[r2SCAN+SOC] NbP (I41md) (remark: The undoped crystal's own electrons and holes change the coefficient by 10 μV/K or more up to 10²⁰ per cm³ at 300 K, up to 10²⁰ at 600 K and up to 10²¹ at 900 K, and the second set's often at heavier doping and lower temperature too. Those values, of which some even have their sign reversed, hang on the overlap, and on giving electrons and holes the same relaxation time. r2SCAN can close a real gap. HSE06 gives these bands no gap): undoped electrical conductivity over relaxation time along the a axis at 300 K = 37 ×10¹⁸ per Ω m s, undoped electrical conductivity over relaxation time along the a axis at 600 K = 55 ×10¹⁸ per Ω m s, undoped electrical conductivity over relaxation time along the a axis at 900 K = 75 ×10¹⁸ per Ω m s, σc/τ (undoped, 300 K) = 8.9 ×10¹⁸ per Ω m s, σc/τ (undoped, 600 K) = 16 ×10¹⁸ per Ω m s, σc/τ (undoped, 900 K) = 24 ×10¹⁸ per Ω m s
[r2SCAN+SOC] BaSrZnAs2 (No. 36) (remark: The undoped crystal's own electrons and holes change the coefficient by 10 μV/K or more up to 10¹⁸ per cm³ at 900 K, and the second set's often at heavier doping and lower temperature too. Those values hang on the gap, and on giving electrons and holes the same relaxation time. r2SCAN usually makes a gap too narrow. HSE06 gives these bands a gap of 1.08 eV): undoped electrical conductivity over relaxation time along the a axis at 600 K = 0.0023 ×10¹⁸ per Ω m s, undoped electrical conductivity over relaxation time along the a axis at 900 K = 0.067 ×10¹⁸ per Ω m s, intrinsic b-axis conductivity normalised by the relaxation time τ at 600 K = 0.00059 ×10¹⁸ per Ω m s, intrinsic b-axis conductivity normalised by the relaxation time τ at 900 K = 0.014 ×10¹⁸ per Ω m s, σc/τ (undoped, 600 K) = 0.0011 ×10¹⁸ per Ω m s, σc/τ (undoped, 900 K) = 0.030 ×10¹⁸ per Ω m s